DFT results

[r²SCAN on r²SCAN+rVV10 geometries] Mo substituting for Nb at a (11-20)-oriented 180° domain wall in R3c LiNbO3, Y wall, q = +1, defect at rhombohedral fractional coordinates (0, 0, 0) of the non-polar parent, wall area per defect 82 Å² (remark: not checked against measurements; uncorrected for its images' field, which can attract the wall): defect–wall interaction energy, with attraction counted as positive = -0.020 eV, magnitude of the energy change of the defect from one domain to the other = 0.001 eV
[LDA on r²SCAN+rVV10 geometries] Ga_Al at the 180° domain wall parallel to (11-20) in hexagonal wurtzite AlN, armchair-type inversion boundary, defect charge 0, wall area per defect 107 Å² (remark: not checked against measurements): defect–wall interaction energy, with attraction counted as positive = 0.001 eV, magnitude of the energy change of the defect from one domain to the other = 0.000 eV
[LDA on r²SCAN+rVV10 geometries] Li_Zn at the 180° domain wall parallel to (10-10) in hexagonal wurtzite ZnO, zigzag-type IDB*, defect charge state -1, defect coverage of one per 101 Å² of wall (remark: not checked against measurements; uncorrected for its images' field, which can attract the wall): defect–wall interaction energy, with attraction counted as positive = 0.067 eV, magnitude of the energy change of the defect from one domain to the other = 0.000 eV
[LDA on r²SCAN+rVV10 geometries] Y_Zr + V_O complex at the (010)-plane 180° domain wall in Pca2₁ orthorhombic ZrO2, tetragonal mode flipped at the wall with zero polar-layer shift (local Pbca stacking), total defect charge +1, sites (0, 0, 0) and (0.25, -0.25, 0.25) of the nonpolar prototype cell, 3-fold O site, areal pair density 1/(54 Å²) (remark: not checked against measurements; the defect's form is only metastable; uncorrected for its images' field, which can attract the wall): defect–wall interaction energy, with attraction counted as positive = 0.015 eV, magnitude of the energy change of the defect from one domain to the other = 0.001 eV
[HSE06 on r²SCAN+rVV10 geometries] vacant O site at the 180° domain wall lying in the (010) plane of the polar o-phase (Pca2₁) of Hf0.5Zr0.5O2, with the tetragonal pattern reversed and the polar layers in register, which is locally Pbca, cations ordered in planes that alternate along c, at +1% biaxial strain across the polar axis, charge +2, defect at (0.25, 0.25, 0.25) of the non-polar parent's cell, 4-fold O site, one defect per 53 Å² of wall (remark: not checked against measurements; uncorrected for its images' field, which can attract the wall): defect–wall interaction energy, with attraction counted as positive = 0.004 eV, magnitude of the energy change of the defect from one domain to the other = 0.057 eV
[PBEsol on r²SCAN+rVV10 geometries] cerium substituted on the hafnium site at the 180° domain wall on (100) in ferroelectric Pca2_1 HfO2, tetragonal motif maintained across the boundary, polar layers not offset, defect with charge 0 at (0, 0, 0) in the paraelectric parent cell, 51 Å² of boundary per defect (remark: not checked against measurements; the fixed cell favours places midway through a step): defect–wall interaction energy, with attraction counted as positive = 0.097 eV
[r²SCAN on r²SCAN+rVV10 geometries] Mg in place of Zr at the 180° domain wall on (010) in polar orthorhombic (Pca21) ZrO2, with the tetragonal pattern reversed and the polar layers in register, which is locally Pbca, charge -2, defect at (0, 0, 0) of the non-polar parent's cell, one defect per 54 Å² of wall (remark: not checked against measurements; uncorrected for its images' field, which can attract the wall): defect–wall interaction energy, with attraction counted as positive = 0.042 eV, magnitude of the energy change of the defect from one domain to the other = 0.001 eV
[LDA on r²SCAN+rVV10 geometries] Sr_Hf + V_O complex at the (010)-plane 180° domain wall in Pca2₁ orthorhombic Hf0.5Zr0.5O2, one defect pair of net charge 0 per 53 Å² of wall, located at (0, 0, 0) and (0.25, -0.25, 0.25) of the non-polar parent cell, 3-coordinate oxygen site, cation species alternating plane by plane along c, tetragonal pattern conserved, polar layers in registry (remark: not checked against measurements; the defect partly reverses its neighbours; the defect changes its form as the wall passes; a layer can be half reversed, so the wall's places are only nominal; the wall slides freely from some places; a lower form on the path isn't counted): defect–wall interaction energy, with attraction counted as positive = 0.433 eV
[r²SCAN+rVV10] B_Al–O_N complex at the 180° domain wall lying in the (10-10) plane of wurtzite AlN, IDB* inversion domain boundary, zigzag, net defect charge +1e, x, y, z = (0.333, 0.667, 0) and (0.333, 0.667, -0.5) in the nonpolar parent phase, one defect in every 93 Å² of boundary (remark: not checked against measurements; uncorrected for its images' field, which can attract the wall): defect–wall interaction energy, with attraction counted as positive = -0.001 eV, magnitude of the energy change of the defect from one domain to the other = 0.596 eV
[r²SCAN+rVV10] Si in place of Al at the 180° domain wall on (10-10) in wurtzite AlN, the zigzag inversion boundary IDB*, charge +1, one defect per 93 Å² of wall (remark: not checked against measurements; uncorrected for its images' field, which can attract the wall): defect–wall interaction energy, with attraction counted as positive = 0.094 eV, magnitude of the energy change of the defect from one domain to the other = 0.000 eV
[r²SCAN on r²SCAN+rVV10 geometries] Gd_Hf + V_O complex at the (010)-plane 180° domain wall in Pca2₁ orthorhombic Hf0.5Zr0.5O2, with the tetragonal pattern reversed and the polar layers in register, which is locally Pbca, cations ordered in planes that alternate along c, charge +1, defect at (0, 0, 0) and (0.25, -0.25, 0.25) of the non-polar parent's cell, 3-fold O site, one defect per 53 Å² of wall (remark: not checked against measurements; uncorrected for its images' field, which can attract the wall): defect–wall interaction energy, with attraction counted as positive = 0.049 eV, magnitude of the energy change of the defect from one domain to the other = 0.000 eV
[r²SCAN+rVV10] tungsten substituted on the hafnium site at the 180° domain wall on (010) in ferroelectric Pca2_1 HfO2, Pbca-like wall, tetragonal mode reversed, polar layers in registry, charge state +2, defect at (0, 0, 0) in the nonpolar parent cell, one defect per 106 Å² of wall (remark: not checked against measurements; uncorrected for its images' field, which can attract the wall): defect–wall interaction energy, with attraction counted as positive = -0.008 eV, magnitude of the energy change of the defect from one domain to the other = 0.000 eV